PBEsol predicts that Cs2Pb2Cl3Br3 (P4mm, no. 99) has a calculated density of 4.446 g/cc, a nearest-neighbor distance averaged over all atoms of 3.033 Å, a unit cell dimension a of 5.744 Å, a c-axis length of 11.62 Å and a mean distance d_avg of the 6 nearest atoms from the Pb site of 2.893 Å.

PBE+D3(BJ) predicts that HfVS4 (C2/m, no. 12) (spins alternating (010) planes) has a cell volume per atom of 19.0 Å^3/atom.